Q: What does PBEsol on r²SCAN+rVV10 geometries give for a free-standing (101) slab of polar orthorhombic (Pca21) ZrO2 with 10 cation layers (polar axis c, bare, faces named by its polarization as cut) (remark: not checked against measurements)?
A: The ΔE_bulk of the parent phase relative to the m-phase (P21/c) is 52.3 meV per cation.

Q: What does r²SCAN+rVV10 give for the etch step *MoO2 + *F → MoO2F(g) (the Mo is an adatom, and takes F from the terrace) on Mo(110) with its terrace covered by 3.6 F per nm² (1.12 nm² cell)?
A: The Bader charge of the reacting F atom in the activated complex is -0.75 e.

Task: estimate the rev-vdW-DF2 result for SiCl adsorbed on Si-terminated CoSi2(111) precovered with 10.8 O per nm² (1.12 nm² cell) (remark: this method missed its lab check on clean surfaces; the surface itself rearranges; the layer rearranges into a lower form than its reference; an adsorbed state may be short-lived; the layer has a lower arrangement that the search missed; may include a further rebuilding of the surface).
Answer: formation energy E_f with respect to gaseous SiH4, HCl and H2 -1.13 eV and change in adsorption energy relative to the clean surface (positive = weaker binding) 0.35 eV

Q: What does r²SCAN+rVV10 give for (Ga, F)-codoped ZrO2 in the antipolar Pbca structure (12.5% cation and 6.25% anion substitution, respectively) (stress-free, one quasi-random Zr28Ga4O60F4 cell)?
A: The cell volume per cation is 33.39 Å3.

Q: What does r²SCAN+rVV10 with PBEsol's Born charges and ε∞ give for perovskite SrTiO3 ((001) film at -3% biaxial strain, space group I4cm, pseudocubic axes a ≤ b, single domain at 0 K and fixed strain) (remark: this method missed its lab check; the cell is polar, so this may be a frozen ferroelectric's response; omits the quantum motion that keeps real SrTiO3 non-polar)?
A: The mean static relative permittivity is 59.4, the out-of-plane static dielectric constant is 37.0, the static k-value in the a direction is 70.6, the ε_b(0) is 70.6 and the static relative permittivity along the c axis is 37.0.

Task: estimate the DFT-PBEsol result for the Zr adatom on Si-terminated C49 ZrSi2(021) (top atoms shifted to the lowest form found in the cut's own cell) (remark: not checked against measurements; uses lower magnetic states in which it wasn't relaxed).
Answer: ΔE_f^eff vs. stoichiometric bulk at 300 °C 1.95 eV

Task: estimate the ωB97X-D3(BJ) result for the reactant complex of the gas-phase reaction Hf(CH3O)(MeCp)2(CH3) + C6H5OH → Hf(OC6H5)(CH3O)(MeCp)2 + CH4 (singlet; second reactant: a molecular model of a phenolic hydroxyl; surface modeled: an oxidised carbon mask, or a resist).
Answer: r_Hf–C (bond cleaved in the reaction) 2.26 angstrom, Hf–C Mayer BO (bond cleaved in the reaction) 1.09, r_H–O (bond cleaved in the reaction) 0.99 angstrom, H–O Mayer BO (bond cleaved in the reaction) 0.91, distance between the Hf and O atoms that become bonded in the reaction 4.10 angstrom and Hf-O MBO (bond formed on reaction) 0.00

Task: estimate the DFT-HSE06 result for an O vacancy filled by one H in amorphous In-Ga-Zn oxide, In:Ga:Zn atomic ratio 1:1:2 (mean over 3 sites with 1 In + 2 Zn around the site) (remark: a learned potential made the glass; not checked against measurements; leaves out levels buried in the valence band; some of its traps are shallow in r2SCAN, and may ionise in a larger cell).
Answer: occupied Kohn–Sham defect level relative to the CBM, q = -1 -0.79 eV

Task: estimate the r²SCAN+rVV10 result for the reaction SiH2Cl2(g) → SiHCl2* + H* (dissociative adsorption; SiHCl2 goes to the C atom and H to the Si atom) at an atom of a step's edge and a top atom bonded to it (bare Si and bare C) on stepped 4H-SiC(000-1) surface with bilayer steps, H-terminated except at the reaction site (2.62 nm² cell) (remark: this method missed its lab check on barriers; no saddle was found; the barrier from the intact adsorbed state is unknown).
Answer: E_a from the start of the path 0.00 eV

Q: What does optB88-vdW//r²SCAN+rVV10 give for the reaction O-H* + Mo(cht)(CO)3 → O-Mo(CO)3(cht·H)* (Mo(cht)(CO)3 = tricarbonyl(cycloheptatriene)molybdenum) at a full inhibitor layer of butylphosphonic acid (bound by BuPO3H2 + OH* → PC4H10O3* + H2O; 3.4 per nm²), less one molecule per cell, on amorphous SiO2 surface bearing 4.1 OH groups per nm² (1.45 nm² cell) (remark: not checked against measurements; one patch of a glass that a learned potential made; the slab has a lower form)?
A: The apparent activation energy relative to the separated reactants is 0.24 eV, the transition-state energy relative to the adsorbed state is 1.27 eV, the E_TS(inhibited) − E_TS(uninhibited), each at its best site is 0.50 eV and the reaction energy to the adsorbed products, relative to the separated reactants is 0.14 eV.

Q: What does HSE06 on r²SCAN geometries give for an O atom (bonded to 3 In and 1 Zn; 3.91 Å from the defect) at interstitial H (charge -1; as H on metal; nearest metals Zn at 1.8 Å, In at 1.8 Å, Ga at 2.3 Å, Zn at 2.6 Å and In at 3.5 Å) in amorphous indium gallium zinc oxide with an atomic ratio of In:Ga:Zn = 3:1:2 (remark: such values missed their lab check; a learned potential made the glass; usually not the lowest form at this charge)?
A: The ¹⁷O QCC (C_Q) is 2.96 MHz.

Q: What does PBEsol ΔSCF on HSE06 geometries give for a Ga atom (bonded to 4 N at 1.96 to 1.97 Å; 6.0 Å into the Al0.5Ga0.5N from the interface at the N face (000-1) of GaN) in a stack of pseudomorphic Al0.5Ga0.5N layer on a GaN(0001) substrate (remark: atoms' shifts narrowly missed their lab check; one small model of the interface; the alloy is an ordered stand-in; includes this model's interface dipole)?
A: The ΔE_B(Ga 2p) referenced to the average line position inside the GaN is 0.19 eV, the Ga 2p XPS shift (initial-state part, referenced to the average peak position inside the GaN) is 0.13 eV and the Ga 2p binding-energy shift due to final-state effects (reference: average line inside the GaN) is 0.06 eV.

Q: What does PBE0-D3(BJ)/SMD//B3LYP-D4 give for the reaction of the HF2⁻ anion with Si(OH)3–OSiH3 (model compound for SiO2) that cleaves the Si–O linkage in water (2 further explicit waters, etchant at 1 mol/L, associative path) (remark: this method missed its lab check)?
A: The relative Gibbs energy of the post-reaction complex (25 °C, separated reactants as zero) is 1.6 kJ mol⁻¹.

Task: estimate the PBEsol on r²SCAN+rVV10 geometries result for rutile-phase TiO2 with 3 substitutional Ce on the Ti sublattice per 8-formula-unit supercell (one quasi-random cell, stress-free, space group C2, the ideal rutile cell's axes a ≤ b) (remark: this method missed its lab check).
Answer: electronic contribution to the permittivity along a 6.21, ion-clamped dielectric constant along b 6.21 and optical permittivity ε_∞ along c 7.68

Task: estimate the r²SCAN+rVV10 result for a surface N atom (bonded to 5 Ti, and to Hf of the adsorbate; 0.1 Å above the adsorbate-free surface's top heavy atom) beside intact adsorbed HfCl4 on bare TiN(100) (coverage 0.86 per nm²).
Answer: shortest N–Ti bond 2.10 angstrom, longest N–Ti bond length 2.23 angstrom and d(N–Hf_ads) 2.02 angstrom

Task: estimate the ωB97M(2)//PBE0-D3(BJ) result for the gas-phase reaction [HfEt4]2 → 2 HfEt4 (remark: not checked against measurements).
Answer: heat of dissociation at 298 K 80.6 kJ mol⁻¹

Task: estimate the LAK on r²SCAN geometries result for a Zn atom (bonded to 4 O; 3.24 Å from the defect) at interstitial H (charge -1; as H on metal; nearest metals Zn at 1.7 Å, Zn at 1.7 Å, Zn at 2.6 Å, In at 3.0 Å and Zn at 3.1 Å) in a-In-Zn-O (cation ratio In:Zn = 1:3) (remark: such values missed their lab check; a learned potential made the glass; usually not the lowest form at this charge; includes a lasting rearrangement of the glass).
Answer: ⁶⁷Zn C_Q 20.8 MHz

Q: What does B2GP-PLYP-D3(BJ)//ωB97X-D3(BJ) give for I atom loss from gaseous CH2ClI to form CH2Cl (remark: not checked against measurements)?
A: The BDE at 0 K is 2.04 eV.

Q: What does DD-PBE0 on HSE06 geometries give for C on Si's site in β-Si3N4 (space group P63/m) (charge +1, spin 1/2, about Cs symmetry, nucleus: Si with 4 N at 1.73 to 1.75 Å, 3.34 Å from the atom with the most spin, mean of 2 alike) (remark: the isotropic part lacks core polarization)?
A: The ²⁹Si isotropic hyperfine coupling constant is 2.54 MHz and the A_dip(²⁹Si) (A∥ = A_iso + 2A_dip) is -0.52 MHz.

Task: estimate the harmonic transition-state theory on optB88-vdW//rev-vdW-DF2 result for the surface reaction Al(C2H5)(ads) + H(ads) → Al(ads) + C2H6(ads) on Al/Co-terminated CoAl(110) (remark: the same calculation in rev-vdW-DF2 missed its lab check on barriers).
Answer: base-10 logarithm of the per-site forward rate constant in s⁻¹ at 200 °C and unit coverages -7.6, base-10 logarithm of the per-site forward rate constant in s⁻¹ at 300 °C and unit coverages -4.0, base-10 logarithm of the per-site forward rate constant in s⁻¹ at 400 °C and unit coverages -1.5 and log₁₀(k_−1/s⁻¹), reverse step, per site with θ = 1 for each reacting adsorbate, T = 300 °C 3.0

Task: estimate the ωB97M-V//ωB97X-D3(BJ) result for the reactant complex of the gas-phase abstraction TiF4 + SiCl3 → TiF3 + SiCl3F (doublet) (remark: not checked against measurements).
Answer: enthalpy relative to the separated reactants at 298 K -9.2 kJ mol⁻¹

Task: estimate the HSE06 (partly with r²SCAN force constants) + T-matrix and Boltzmann transport result for C replacing P in zinc-blende AlP (charge -1, no free-carrier scattering, 1e20 defects/cm³) (remark: the same calculation in r2SCAN missed its lab check on dopants that give free carriers; the defect's scattering is probably a little low).
Answer: decrease in the lattice contribution to the thermal conductivity at 300 K 32 % and defect-induced thermal resistivity at 300 K 4.5 m K/kW

Task: estimate the binary-encounter-Bethe (BEB) theory on Hartree-Fock orbitals with an ωB97M-V threshold result for gaseous Mo(CO)2(NO) (name: dicarbonyl(nitrosyl)molybdenum) (remark: not checked against measurements; its ionization threshold is unsure; Hartree-Fock's electronic state may differ from DFT's).
Answer: electron-impact total ionization cross section (TICS) at 8 eV 0.120 Å², electron-impact total ionization cross section (TICS) at 10 eV 0.462 Å², electron-impact total ionization cross section (TICS) at 12 eV 1.23 Å², electron-impact total ionization cross section (TICS) at 15 eV 2.33 Å², electron-impact total ionization cross section (TICS) at 20 eV 4.41 Å² and electron-impact total ionization cross section (TICS) at 30 eV 8.27 Å²

Q: What does HSE06 ΔSCF on r²SCAN geometries give for an In atom (with a share of the trapped electrons; neighbours O at 2.13, 2.16 and 2.18 Å; nearest metal In at 2.80 Å; 3.43 Å from the defect) at interstitial H (charge -1; as a hydroxyl; nearest metals Zn at 2.2 Å, Ga at 2.4 Å, Ga at 2.6 Å, In at 2.7 Å and Ga at 3.1 Å) in InGaZnO4 in the amorphous phase (remark: not checked against measurements; a learned potential made the glass; the structure isn't a minimum in HSE06; metals trap two of the electrons, and in HSE06 such forms are almost never as stable as charge +1; includes a lasting rearrangement of the glass; without the cell's charged background, about 0.2 eV higher per unit of positive charge)?
A: The indium 3d core-level binding energy minus its mean value in the film without defects is 0.05 eV.

Task: estimate the transition-state theory on r²SCAN+rVV10 result for one Kr atom in amorphous SiO2 with one OH group to six Si (modelled as Si36O75H6) (at one cell's bottleneck, in a ring of 10 Si and 10 O atoms, centred 0.55 Å from the nearest atom of the undisturbed glass, closest contact Kr to H 2.52 Å) (remark: not checked against measurements; the glass is a bond-switching model; may hold only below about 10^5 Pa; uncertain by an order of magnitude or more; a real film may be far more permeable).
Answer: log10 of that cell's dilute-gas permeability in mol/(m s Pa) at 25 °C -52.2

Task: estimate the HSE06-D3(BJ)//r²SCAN+rVV10 with a ωB97M-V cluster correction result for the reaction SiHCl3(g) + H* → SiHCl2* + HCl(g) (exchange with a surface group; the two bonds swap partners) at a surface Si atom on H-passivated Si(111) (1.15 nm² cell) (remark: not checked against measurements).
Answer: barrier height ΔE‡ referenced to the adsorbed reactant state 2.46 eV, energy of the transition state with respect to the infinitely separated reactants 2.12 eV, E_a,rev (from adsorbed products) 1.80 eV and overall barrier for reaction and desorption, taken as the largest uphill energy difference from any earlier to any later state 2.46 eV

Q: What does ωB97M-V//ωB97X-D3(BJ) give for gaseous WCl5(OH) (name: pentachloro(hydroxo)tungsten)?
A: The cation relaxation energy (E_relaxed − E_neutral geometry) is -1.14 eV and the anion energy change on optimisation from the neutral molecule's geometry is -0.26 eV.

Task: estimate the PW6B95-D3(BJ)//ωB97X-D3(BJ) result for the gas-phase ligand-exchange reaction RhF6 + AlH(CH3)2 → RhHF5 + Al(CH3)2F (remark: not checked against measurements; a species has a lower, rearranged form).
Answer: reaction enthalpy ΔH_r (298 K) -256.3 kJ mol⁻¹

Task: estimate the B2GP-PLYP-D3(BJ)//ωB97X-D3(BJ) result for the gas-phase dissociation ZrMeCl → ZrCl + CH3 (remark: not checked against measurements; a ground state's spin is unsure).
Answer: BDE at 0 K 3.13 eV

Task: estimate the PBEsol ΔSCF on HSE06 geometries result for an As atom (bonded to 1 H at 1.51 Å, 1 As at 2.45 Å and 2 Ga at 2.52 to 2.55 Å; 1.6 Å into the GaAs from the interface) in a stack of Al2O3 on As-terminated GaAs(001) (remark: atoms' shifts narrowly missed their lab check; one small model of the interface).
Answer: ΔE_B(As 3d) referenced to the average line position inside the GaAs 1.04 eV, As 3d XPS shift (initial-state part, referenced to the average peak position inside the GaAs) 0.87 eV and As 3d binding-energy shift due to final-state effects (reference: average line inside the GaAs) 0.17 eV

Q: What does ωB97M-V/C-PCM//B3LYP-D4 give for the aqueous cleavage of the Si-N bond of SiH(NH2)2-NHSiH3 (a cluster model of hydrogen-rich nitride or polysilazane) by OH⁻ (3 further explicit waters, etchant at 1 mol/L, associative path) (remark: this method missed its lab check; ωB97M-V's Si-N barriers are far below those from measured etch rates)?
A: The overall free-energy barrier ΔG‡ (25 °C, largest climb from the reactants or any earlier minimum) is 55.2 kJ mol⁻¹ and the lg(k/s⁻¹) per bond from Eyring theory at 25 °C and c(etchant) = 1 mol/L is 3.1.

Task: estimate the HSE06-D3(BJ)//r²SCAN+rVV10 result for the reaction O-H* + Ru(acac)2(CO)2 → O-Ru(acac)(CO)2* + Hacac (Ru(acac)2(CO)2 = bis(acetylacetonato)dicarbonylruthenium) on OH-terminated a-WO3 (4.1 OH/nm²) as a model for tungsten native oxide (1.46 nm² cell) (remark: not checked against measurements; one patch of a glass that a learned potential made).
Answer: reaction energy to the adsorbed products, relative to the separated reactants -1.14 eV, ΔE_rxn (separated reactants → separated products) -0.22 eV and desorption energy E_des of the gas-phase product 0.92 eV